First-principles data

At the r2SCAN+rVV10 level, Ge3Te2Se in P3m1, #156 (temp. 600 K) shows a frequency below which heat is carried in 100 nm grains (50%) of 53 cm-1 and a frequency below which heat is carried in 100 nm grains (90%) of 123 cm-1.

According to r2SCAN, La2Cu2O2TeSe in P4mm, #99 has a mean longitudinal polar phonon of 35 meV.

At the r2SCAN+rVV10 level, BaLaAgTe2S in Cmcm, #63 (temp. 600 K) shows a cubic forces at classical thermal displacements percent of harmonic of 29, a four phonon percent of heat carrying phonons scattering of 16 and a tunnelling percent of conductivity of 14.

According to r2SCAN, Cu3V2O8 in P21/c (at 600 K) has a lattice thermal conductivity within one 100 nm grain (a) of 2.8 W/(m K), a lattice thermal conductivity within one 100 nm grain (b) of 3.2 W/(m K) and a lattice thermal conductivity within one 100 nm grain (c) of 1.8 W/(m K).

According to r2SCAN + spin-orbit coupling, orthorhombic Ca2Si in Pnma (remark: The undoped crystal's own electrons and holes change the coefficient by 10 μV/K or more up to 10¹⁸ per cm³ at 600 K and up to 10¹⁹ at 900 K, and the second set's often at heavier doping and lower temperature too. Those values, of which some even have their sign reversed, hang on the gap, and on giving electrons and holes the same relaxation time. r2SCAN usually makes a gap too narrow. HSE06 gives these bands a gap of 0.71 eV) has a undoped Seebeck coefficient (300 K) of -272 μV/K, a undoped Seebeck coefficient (600 K) of -186 μV/K and a undoped Seebeck coefficient (900 K) of -176 μV/K.

At the r2SCAN+rVV10 and r2SCAN level, ordered AgIn0.5Ga0.5Te2 in I-4, #82 shows a mean electronic permittivity of 9.82.

At the HSE06 + spin-orbit coupling level, Ti2Ni2AlSb in I-42d shows a undoped conductivity over relaxation time (600 K) of 0.0095 ×10¹⁸ per Ω m s and a undoped conductivity over relaxation time (900 K) of 0.21 ×10¹⁸ per Ω m s.

At the r2SCAN level, PbTi2O6 in C2/m, #12 shows a rms displacement along one axis at 298 K (Pb) of 0.074 Å, a rms displacement along one axis at 298 K (Ti) of 0.067 Å and a rms displacement along one axis at 298 K (O) of 0.084 Å.

According to r2SCAN+rVV10, CrAsS3 in Pnma, #62 (temp. 300 K) has a cubic forces at classical thermal displacements percent of harmonic of 16, a four phonon percent of heat carrying phonons scattering of 7 and a tunnelling percent of conductivity of 2.

According to r2SCAN+rVV10, Na2ZnBr4 in Pnma, #62 has a calculated band gap of 4.43 eV.

According to r2SCAN, D022 titanium trialuminide (temp. 300 K) has a median free path (heat carriers) of 39 nm, a median speed (heat carriers) of 3.8 km/s and a median lifetime (heat carriers) of 10 ps.

According to r2SCAN + spin-orbit coupling, holes in InSbSe4 in P2/m, #10 (remark: The undoped crystal's own electrons and holes change the coefficient by 10 μV/K or more up to 10²⁰ per cm³ at 300 K, up to 10²¹ at 600 K and up to 10²¹ at 900 K, and the second set's often at heavier doping and lower temperature too. Those values, of which some even have their sign reversed, hang on the overlap, and on giving electrons and holes the same relaxation time. r2SCAN can close a real gap. HSE06 gives these bands a gap of 0.11 eV) has a Seebeck coefficient at 900 K (doping 1e+18 per cm³) of -6 μV/K, a Seebeck coefficient at 900 K (doping 1e+19 per cm³) of -5 μV/K, a Seebeck coefficient at 900 K (doping 1e+20 per cm³) of 7 μV/K and a Seebeck coefficient at 900 K (doping 1e+21 per cm³) of 78 μV/K.

At the r2SCAN level, wurtzite-derived Mg2SbN3 in Cmc21, #36 (remark: without LO-TO splitting) shows a highest zone-center phonon frequency of 741 cm-1.

According to HSE06, tetragonal double perovskite Cs2AgAuCl6 has an electronic permittivity of 5.93, a refractive index of 2.44, a birefringence of 0.846, a reflectance below the gap of 0.175 and an electronic polarisability of 42.2 Å³ per formula unit.

At the r2SCAN+U level, CaNiP2O7 in P-1 (at 300 K) shows a median free path (heat carriers) of 18 nm, a median speed (heat carriers) of 3.3 km/s and a median lifetime (heat carriers) of 5.1 ps.

According to r2SCAN, YB2C in Pbam, #55 has a volume of 10.8 Å³/atom.

At the r2SCAN + spin-orbit coupling level, holes in AuAsO3 in C2/m, #12 (remark: The undoped crystal's own electrons and holes change the coefficient by 10 μV/K or more up to 10²⁰ per cm³ at 300 K, up to 10²⁰ at 600 K and up to 10²¹ at 900 K, and the second set's often at heavier doping and lower temperature too. Those values, of which some even have their sign reversed, hang on the overlap, and on giving electrons and holes the same relaxation time. r2SCAN can close a real gap. HSE06 gives these bands a gap of 0.30 eV) shows a Seebeck coefficient at 300 K (doping 1e+18 per cm³) of 1 μV/K, a Seebeck coefficient at 300 K (doping 1e+19 per cm³) of 14 μV/K, a Seebeck coefficient at 300 K (doping 1e+20 per cm³) of 85 μV/K and a Seebeck coefficient at 300 K (doping 1e+21 per cm³) of 26 μV/K.

At the r2SCAN+U level, Ba3Sn2MoO9 in C2/m, #12 shows a rms displacement at 298 K (Ba, a) of 0.074 Å, a rms displacement at 298 K (Ba, b) of 0.074 Å, a rms displacement at 298 K (Ba, c) of 0.074 Å, a rms displacement at 298 K (Sn, a) of 0.050 Å, a rms displacement at 298 K (Sn, b) of 0.050 Å and a rms displacement at 298 K (Sn, c) of 0.050 Å.

At the r2SCAN+U and HSE06 level, Ca2ScMoO6 in P21/c, #14 shows an electronic permittivity of 4.69, an ionic permittivity of 25.4, a refractive index of 2.17, a birefringence of 0.037, a reflectance below the gap of 0.136 and an electronic polarisability of 15.9 Å³ per formula unit.

At the r2SCAN+U level, Ba2CoSbO6 in I4/mmm (at 600 K) shows a median free path (heat carriers) of 9.5 nm, a median speed (heat carriers) of 3.2 km/s and a median lifetime (heat carriers) of 3.0 ps.

At the r2SCAN level, Zr6FeGa2 in P-62m, #189 shows a vibrational free energy (50 K) of 26 meV/atom, a vibrational free energy (100 K) of 22 meV/atom, a vibrational free energy (200 K) of 1 meV/atom, a vibrational free energy (298 K) of -32 meV/atom, a vibrational free energy (600 K) of -175 meV/atom and a vibrational free energy (1000 K) of -425 meV/atom.

According to r2SCAN+rVV10, chalcopyrite ZnGeSb2 in I-42d, #122 (temp. 600 K) has a median free path (heat carriers) of 110 nm, a median speed (heat carriers) of 2.2 km/s and a median lifetime (heat carriers) of 50 ps.

According to r2SCAN+U, CoVAsO6 in P-31c (remark: has imaginary modes; without LO-TO splitting) has a highest zone-center phonon frequency of 731 cm-1.

According to r2SCAN, nickel monosilicide (NiSi) in Pmmn, #59 (temp. 300 K) has a frequency below which heat is carried (50%) of 102 cm-1 and a frequency below which heat is carried (90%) of 192 cm-1.